1. (11-20)-oriented trigonal La₃Bi₂S surface [P-3m1], 6.7 Å thin film: PBEsol work function 3.41 eV
2. (110)-oriented tetragonal Ti₃IrCo₂ surface [P4/mmm], 8.3 Å thin film: r2SCAN (remark: doubtful: it includes the strain energy of another functional's geometry) surface energy 2.13 J/m2
3. (10-10)-oriented trigonal Ca₂MgAg₃ surface [P-3m1], 8.7 Å thin film: PBEsol work function 3.26 eV
4. AgBSe2 [I-42d]: PET-MAD-S 1.6+D3(BJ) (machine-learned potential) formation energy -0.14 eV/atom